First-principles data

Formula  Space group  Case  Method  Remark  Result
tetragonal La5AgSn2  I4/mmm  -  DFT (r2SCAN)  -  length of lattice vector a 7.280 Å; lattice constant c 9.240 Å
rhombohedral BaOsF6  R-3m  -  hybrid DFT (HSE06)  -  heat of formation -2.72 eV per atom
tetragonal InGa4As2Sb3  I-4m2  -  DFT (PBEsol)  without LO-TO splitting  ω_max(Γ) 242 cm-1
Ba2LuBiO6  C2/m  neutral Ba vacancy, 30-atom cell  DFT (r2SCAN)  -  mean outward relaxation of the nearest neighbours around the defect 0.115 Å; maximum host-atom displacement Δr_max 0.276 Å
(11-20) hexagonal Sc2AsTe surface  P63/mmc  3.9 Å thick film  HSE12  -  calculated bandgap 0.00 eV
EuCoO3  Pnma  -  DFT (PBEsol)  -  magnetic moment per atom 1.20 Bohr magnetons per atom
monoclinic NaSeAsS  Cc  neutral point defect Va_As, 32-atom supercell  hybrid DFT (HSE06)  -  calculated width of the largest electronic gap close to E_F 0.988 eV; calculated energy of the lowest unoccupied state relative to the highest occupied state 0.988 eV; total magnetic moment per cell 1 μB; maximum site-projected spin moment 0.279 μB
monoclinic Pt3Cu8  C2/m  point defect Co_Pt (next to 11 Cu and 1 Pt), substituted fraction x = 1/9  DFT (PBEsol)  -  ΔE_sub 1.15 eV
Ta3GaC  Cmcm  Mo substituting for Ta (15-fold site), 1 in 18  hybrid DFT (HSE06)  -  density of states within about 0.4 eV of the Fermi energy 0.299 states/eV per atom
CoCu6Al3  P3m1  -  LAK  -  density of states within about 0.4 eV of the Fermi energy 0.321 states/eV per atom; spin polarisation in the vicinity of the Fermi level -15.19 %; maximum site-projected spin moment 1.571 μB
(10-10) trigonal Co3Si2 surface  P-3m1  9.7 Å thick film  PET-OMat-S (machine-learned potential)  -  surface energy 2.70 J m-2
(10-10) rhombohedral InSbSe2 surface  R-3m  9.6 Å thick film  HSE12s  -  calculated bandgap 0.41 eV
orthorhombic TaNbGe  Pnma  -  DFT (r2SCAN)  -  length of lattice vector a 6.803 Å; unit cell dimension b 3.541 Å; lattice constant c 8.479 Å; crystallographic density D_x 11.27 g/cm³; mean distance to the closest neighbouring atom 2.621 Å; shortest interatomic distance 2.591 Å
(11-20) rhombohedral Sr2NiCu surface  R3m  8.3 Å thick film  r2SCAN+rVV10  -  vacuum work function 2.77 eV
1T-vanadium(II) bromide  -  atomically thin sheet, 4-layer slab  rVV10  not the ground state  maximum site-projected spin moment 2.687 μB
(11-20) trigonal CsGeBiBr6 surface  P312  7.3 Å thick film  hybrid DFT (HSE06)  -  calculated bandgap 3.56 eV